r2SCAN run on Sc5Co2As (No. 69), neutral antisite As on the Co sublattice (AsCo), 32-atom simulation cell finished: density of states within about 0.4 eV of the Fermi level = 0.858 states/eV per atom
PBEsol run on Mn6Fe2Co3Ge (No. 38) finished: mean distance from Fe to its 8 nearest neighbours = 2.441 Å
HSE06 run on RhPd5 (Cmmm), (010) surface, 5.8 Å film finished: work function = 4.92 eV
HSE06 run on Ce2N2Se (No. 164) finished: volume = 18.2 Å³ per atom
TM run on FeGa2Se4 (No. 121) finished: net moment = 0.57 μB per atom
HSE06 run on InAl5P6 (C222), neutral P vacancy (next to 4 Al), 24-atom cell, from the pure elements (remark: doubtful: it includes the strain energy of another functional's geometry) finished: defect formation energy = 4.62 eV
LDA run on IrNi5Cu2 (Immm) (remark: doubtful: the smearing may have much effect on the result) finished: net moment = 0.00 μB per atom
r2SCAN run on Al2SiSe (No. 122) finished: energy of formation = -0.37 eV per atom
PET-OMat-S (machine-learned potential) run on B2 PdIn, substitutional Fe on the Pd site (FePd), 1 of 16 replaced finished: substitution energy = 1.65 eV
HSE06 run on Na2TaVSe4 (No. 187), (11-20) slab, 8.6 Å thick film finished: ionization potential = 4.48 eV
r2SCAN run on Hf5CN4 (No. 139), neutral Hf monovacancy (VHf) (next to 4 C and 2 N), 50-atom simulation cell finished: density of states within about 0.4 eV of the Fermi level = 0.233 states/eV per atom
PET-OMat-S+D3(BJ) (machine-learned potential) run on Rb4AuICl2 (No. 10), neutral I monovacancy (VI), 32-atom supercell, elemental reference states finished: defect formation energy = 3.64 eV